Calculated properties

formula	space group	case	theory	remark	result
CuAu-I ordered In₀.₅Ga₀.₅As	-	vacant As site complexed with a Be-for-Ga substitution (VAs–BeGa), alternating In and Ga (001) layers (actual alloy largely disordered), q = +2, point group Cs	r2SCAN	-	mean distance from Be to 3 As neighbours (for the defect's Be, 64-site cell, one k-point) 2.231 Å; net spin moment 0 μB
Ga₂O₃ (amorphous)	-	O atom (bonded to 3 Ga at 1.86 to 1.90 Å), quenched sample no. 6, free of defects	r2SCAN with semicore states	such values missed their lab check; a learned potential made the glass	quadrupole coupling C_Q of ¹⁷O 6.32 MHz
perovskite-phase KNbO₃	-	(111) film strained biaxially by +2%, Cm symmetry, apc ≤ bpc ≤ cpc	PBEsol	the same calculation in r2SCAN+rVV10 missed its lab check; the cell is polar, so this may be a frozen ferroelectric's response; r2SCAN+rVV10 missed a lab check of how strain shifts anatase's soft mode	soft-mode frequency along a 247 cm-1; soft-mode frequency along b 236 cm-1; soft-mode frequency along c 236 cm-1; soft-mode share of the ionic permittivity along a 0.74; soft-mode share of the ionic permittivity along b 0.49; soft-mode share of the ionic permittivity along c 0.49
atomic fluorine incorporated interstitially just below the Al-terminated (001) facet of θ-CuAl₂	-	1.4 F atoms/nm², lowest-energy site 2.15–5 Å below the surface	r2SCAN+rVV10 on rescaled rev-vdW-DF2 geometries	the same calculation in rev-vdW-DF2 missed its lab check on pure metals	absorption energy (F taken from gaseous HF minus ½ H2, negative if exothermic) -0.51 eV
a single Ta adatom on Ti(0001) under 3% of biaxial tension	-	-	PBEsol	functionals disagree on its spin	distance to the nearest Ti atom (at the easiest hop's saddle) 2.38 Å; height above the clean surface's outermost atom (at the easiest hop's saddle) 1.58 Å; magnitude of its Hirshfeld spin moment (at the easiest hop's saddle) 0.16 μB
bare anatase TiO2(101)	-	C atom (in C2H6N; bonded to 3 H and N; one of 2 alike) of the adsorbed product of the step Ta(NMe2)5 → Ta(NMe2)4* + NMe2*, coverage 0.86 per nm²	HSE06 ΔSCF on r2SCAN+rVV10 geometries	not checked against measurements; the product may have lower forms	core-level C 1s binding-energy shift (relative to C bonded to 3 H and N in gaseous Ta(NMe2)5) -0.05 eV
amorphous indium gallium oxide with an atomic In:Ga ratio of 1:2	-	O atom (of a hydroxyl; neighbours Ga at 1.85 Å (which has 4 O), In at 2.15 Å (6 O); H at 0.974 Å; 0.97 Å from the defect) at interstitial H (charge +1; as a hydroxyl; nearest metals Ga at 2.4 Å, In at 2.6 Å, In at 2.7 Å, In at 3.0 Å and Ga at 3.1 Å), broadening = 1 eV, energy calibrated to expt. ZnO peak	r2SCAN with half a core hole	not checked against measurements; a learned potential made the glass	peak cross-section of the O K-edge absorption (the only peak) 1.61 Mb
Y substituted at the Ti position in non-crystalline Ti₄₇N₃₃O₂₀	-	mean of the per-site values	r2SCAN	not checked against measurements; a learned potential made the glass; sites were chosen for an easy hop of the host's atom	binding energy to a neighbouring Ti vacancy (positive if they attract) 0.38 eV; barrier to hop into a neighbouring Ti vacancy 0.46 eV; activation energy of the vacancy hop relative to Ti's own (barrier difference less binding) -0.85 eV
the reaction H2O* + Cl* → HCl* + OH* on Al-terminated Ni2Al3(10-11)	-	-	harmonic transition-state theory on rev-vdW-DF2	this method missed its lab check on barriers; a lower minimum lies just before the saddle	log10 of the forward rate constant in s⁻¹ (200 °C, per site at unit coverages) 6.0; log10 of the forward rate constant in s⁻¹ (300 °C, per site at unit coverages) 7.3; log10 of the forward rate constant in s⁻¹ (400 °C, per site at unit coverages) 8.2
layered hexagonal (held flat) Al0.67Sc0.33N with As on 4.17% of the anion sites	-	stress-free, one quasi-random Al32Sc16N46As2 cell	PBEsol	not checked against measurements	lattice constant a 3.490 Å; lattice constant c 4.267 Å
ordered Hf₀.₅Zr₀.₅O₂	Pc, monoclinic	vacant O site complexed with a Mg-for-Hf substitution (VO–MgHf), polar orthorhombic phase, Hf and Zr in alternate (001) planes, charge -1, spin 1/2, on the O site with 2 Hf and 1 Zr at a mean 2.11 Å, about C1 symmetry, nucleus: Zr with 6 O at 2.02 to 2.23 Å, with the most spin	HSE06	the isotropic part is numerically unsure by about 3 MHz; the isotropic part lacks core polarization	principal ⁹¹Zr hyperfine value (smallest in size) -77.8 MHz; principal ⁹¹Zr hyperfine value (middle in size) -84.3 MHz; principal ⁹¹Zr hyperfine value (largest in size) -117 MHz
tetragonal (P42/nmc) Hf0.5Zr0.5O2 with Ti on 12.5% of the cation sites	-	clamped to the polar phase's (111) plane at 0% biaxial strain, in its own lowest orientation, one quasi-random Hf14Zr14Ti4O64 cell	LDA	the same calculation in r2SCAN+rVV10 missed its lab check; the tetragonal cell is distorted, and is tetragonal only on average	energy relative to the polar Pca21 film 29.2 meV per formula unit
gaseous BH2(AsH3)	-	name: (arsine)dihydridoboron	binary-encounter-Bethe (BEB) theory on G0W0 levels//ωB97X-D3(BJ)	not checked against measurements	electron-impact ionization rate coefficient (Maxwellian electrons, kT = 2 eV) 8.6e-16 m³/s; electron-impact ionization rate coefficient (Maxwellian electrons, kT = 3 eV) 4.2e-15 m³/s; electron-impact ionization rate coefficient (Maxwellian electrons, kT = 5 eV) 1.9e-14 m³/s; electron-impact ionization rate coefficient (Maxwellian electrons, kT = 10 eV) 7.7e-14 m³/s
zinc-blende GaP	F-43m	Ca on Ga's site, with the pure elements as reservoirs	rev-vdW-DF2 with HSE06 band edges	not checked against measurements	formation energy with Fermi level in mid gap 0.55 eV; most stable charge with Fermi level in mid gap -1 e
trigonal tungsten hemicarbide (W₂C)	P-31m, trigonal	Re solute, chemical potentials bounded by the elemental phases or spontaneous vacancy formation, competing compounds not considered	optB86b-vdW on r2SCAN geometries	the same calculation in r2SCAN missed its lab check	equilibrium activation energy of diffusion by W vacancies, from its most stable site (W-rich) 4.16 eV; equilibrium activation energy of diffusion by W vacancies, from its most stable site (C-rich) 4.08 eV
a-InGaZnO (In:Ga:Zn = 4:1:1)	-	O atom (bonded to 3 In and 1 Ga; to 2 In and 1 Ga without the defect; 3.50 Å from the defect) at an O vacancy (charge 0; the missing O was bonded to 4 In; nearest metals In at 1.8 Å, In at 2.1 Å, In at 2.2 Å, In at 2.8 Å and In at 3.5 Å)	r2SCAN	such values missed their lab check; a learned potential made the glass; includes a lasting rearrangement of the glass	quadrupole coupling C_Q of ¹⁷O 1.04 MHz; field-gradient asymmetry η 0.86
tetragonal hafnium(IV) silicate (HfSiO₄)	I4₁/amd, tetragonal	Ge-for-Hf substitution (GeHf), spin magnetic moments of 1 and 0 μB in charge states +1 and 0, respectively	DD-r2SCAN	such values missed their lab check	relaxation energy (charge +1, from the geometry of charge 0) 1.12 eV; Huang Rhys factor (charge +1, from the geometry of charge 0) 28; effective phonon energy (charge +1, along the +1/0 configuration coordinate) 33 meV; relaxation energy (charge 0, from the geometry of charge +1) 1.48 eV; Huang Rhys factor (charge 0, from the geometry of charge +1) 35; effective phonon energy (charge 0, along the +1/0 configuration coordinate) 37 meV
a-InGaZnO (In:Ga:Zn = 3:1:1)	-	H on metal at an O vacancy holding one H (charge -1; with two electrons trapped on metals)	LAK on r2SCAN geometries	such values missed their lab check, which had only other elements; a learned potential made the glass; most sites may ionize in a larger cell; some sites aren't minima in HSE06; some sites include a lasting rearrangement of the glass; most sites are probably less stable than at charge +1	size of the quadrupole coupling C_Q of ²H (mean over 30 sites) 0.062 MHz; size of the quadrupole coupling C_Q of ²H (lowest of 30 sites) 0.022 MHz; size of the quadrupole coupling C_Q of ²H (highest of 30 sites) 0.103 MHz; scatter (1σ) of the size of the quadrupole coupling C_Q of ²H (over 30 sites) 0.019 MHz; size of the quadrupole coupling C_Q of ²H (mean over the 5 sites where it's bonded to 2 In) 0.048 MHz; size of the quadrupole coupling C_Q of ²H (mean over the 3 sites where it's bonded to 1 In and 1 Ga) 0.073 MHz
amorphous In-Ga oxide (In:Ga = 3:1)	-	O atom (bonded to 2 In and 1 Ga; 3.75 Å from the defect) at interstitial H (charge -1; as H on metal; nearest metals Ga at 1.6 Å, Ga at 2.9 Å, In at 2.9 Å, In at 3.0 Å and Ga at 3.2 Å)	HSE06 on r2SCAN geometries	such values missed their lab check; a learned potential made the glass; usually not the lowest form at this charge	quadrupole coupling C_Q of ¹⁷O 5.80 MHz
Nb/Cu(100) (single adatom)	-	non-reacted adsorption configuration	PBEsol	the same calculation in r2SCAN+rVV10 missed its lab check; the program warned about an electronic state	binding energy against the free atom (positive if bound) 4.40 eV
O on C's site with added H near the interface of nitrided SiO2 on the polar faces of 4H-SiC	-	6.8 Å deep on the 4H-SiC side of interface 1, nitrided SiO₂/Si-face 4H-SiC(0001)	r2SCAN	one site in one model; shallow levels aren't counted; the passivant doesn't stay bonded at the defect	stable charge with the Fermi level at the VBM of 4H-SiC 1 e; stable charge with the Fermi level at the CBM of 4H-SiC 0.00 e
V_O near the Al₂SiO₅/GaN(0001) interface	-	2.4 Å into the amorphous Al2SiO5 from interface 1, the Ga face, (0001), of GaN against Al2SiO5, total charge 0, reaction: Si-Si + H2 → Si-H + H-Si	HSE06	one path at one site in one model; the reactants have a lower arrangement; not checked against measurements	energy of the initial state relative to the neutral site alone and H2 in the gas 1.19 eV
reaction TiCpCl3* + H* → TiCl3* + CpH* on Al-terminated Al3Ti(110) precovered with 17.1 H per nm²	-	simulation cell of 1.4 nm² in the surface plane	optB88-vdW//rev-vdW-DF2	the same calculation in rev-vdW-DF2 missed its lab check on clean surfaces' barriers; the layer rearranges into a higher form than its reference, and a lower one may exist; the barrier may be too high, as the path starts above the reactants' lowest state; the search may have missed a lower arrangement of the layer; a lower path, on which other bonds change too, may exist; the path may rise further; only an estimate, as no saddle converged	activation barrier from the separately adsorbed reactants 3.44 eV
beta-trisilicon tetranitride	P6₃/m, hexagonal	Mg-for-Si substitution complexed with a Hf-for-Si substitution (MgSi–HfSi), spin magnetic moments of 1 and 0 μB in charge states -1 and -2, respectively	HISS	such values missed their lab check	emission width at 0 K (electron capture at charge -1) 0.62 eV; emission width at 0 K (hole capture at charge -2) 0.58 eV